{"formula": "B diffusion along the Σ11 (332)[1-10] symmetric tilt grain boundary in bcc W", "xc": "PBEsol", "remark": "the same calculation in r2SCAN missed its lab check", "energy of substitutional B relative to the lowest-energy B configuration there [eV]": 1.08, "E(B_i) − E(most stable B state there) [eV]": 0.00}